Calculated properties

MnP-type GePd by rSCAN -> density of states within about 0.2 eV of the Fermi energy 0.232 states/eV per atom